Simulation summary

ordered HfSiSe0.5S0.5 (P4mm) by MACE-MPA-0 (machine-learned potential) → lowest q = 0 optical phonon frequency ν_opt (minus sign if imaginary) 92.31 1/cm
Au3K3Sb2 (R-3m), uniaxial strain ε = +1.5% along [0001] by DFT (PBE) → lowest q = 0 optical phonon frequency ν_opt (minus sign if imaginary) 28.04 1/cm
Al2B2N3P (Pmm2) by rev-vdW-DF2 → lowest q = 0 optical phonon frequency ν_opt (minus sign if imaginary) -171.5 1/cm
zinc-blende GaAs (F-43m), +1.5% biaxial strain in the (001) plane by optB88-vdW → lowest q = 0 optical phonon frequency ν_opt (minus sign if imaginary) 246.5 1/cm
SnTiSrBaO6 (Pmmm), at 7.5 GPa by rigid-ion Morse (force field) → lowest q = 0 optical phonon frequency ν_opt (minus sign if imaginary) 113.9 1/cm
Ge3N4 (I-43d) by SevenNet-0+D3(BJ) (machine-learned potential) → lowest q = 0 optical phonon frequency ν_opt (minus sign if imaginary) 132.5 1/cm
half-Heusler ZrNiSn (F-43m), -1% biaxial strain in the (001) plane by DFT (PBEsol) → lowest q = 0 optical phonon frequency ν_opt (minus sign if imaginary) 195.7 1/cm
NiPd2PtSi4 (Pm) by MACE-MPA-0 (machine-learned potential) → lowest q = 0 optical phonon frequency ν_opt (minus sign if imaginary) 68.83 1/cm
ordered Si0.5Ge0.5 (Pmma), (010) in-plane biaxial strain of +2% by DFT (PBEsol) → lowest q = 0 optical phonon frequency ν_opt (minus sign if imaginary) 98.77 1/cm
hcp Au (P63/mmc) by PBEsol+D3(BJ) → lowest q = 0 optical phonon frequency ν_opt (minus sign if imaginary) 44.53 1/cm
GaAg3O3 (R32) by SevenNet-0 (machine-learned potential) → lowest q = 0 optical phonon frequency ν_opt (minus sign if imaginary) -111.9 1/cm
ordered HgS0.6Se0.4 (R3m) by MACE-MPA-0 (machine-learned potential) → lowest q = 0 optical phonon frequency ν_opt (minus sign if imaginary) 17.76 1/cm
Hg2STe (P3m1) by PET-OMat-S (machine-learned potential) → lowest q = 0 optical phonon frequency ν_opt (minus sign if imaginary) 18.35 1/cm
ordered Ta0.5Nb0.5C (R-3m), +3% biaxial strain parallel to (0001), zero out-of-plane strain by PET-MAD-S 1.6 (machine-learned potential) → lowest q = 0 optical phonon frequency ν_opt (minus sign if imaginary) 75.49 1/cm
Zn2HgPAs (P4mm) by PET-OMat-S (machine-learned potential) → lowest q = 0 optical phonon frequency ν_opt (minus sign if imaginary) -30.14 1/cm
Sb2Se2Te (R-3m), (0001) in-plane biaxial strain of +2% by r2SCAN+rVV10 → lowest q = 0 optical phonon frequency ν_opt (minus sign if imaginary) 32.23 1/cm